{"compound": "Ag3AsS4", "space_group": "Pmn2_1, #31", "system": "+1% biaxial strain in the (100) plane", "method": "DFT (PBEsol)", "elastic strain energy [meV/atom]": 1.127, "average in-plane normal stress (+ tensile, − compressive) [GPa]": 0.869}
{"compound": "intermetallic YNiIn", "space_group": "P-62m, #189", "system": "+3% biaxial strain in the (10-10) plane", "method": "DFT (PBEsol)", "remark": "doubtful", "elastic strain energy [meV/atom]": 13.39}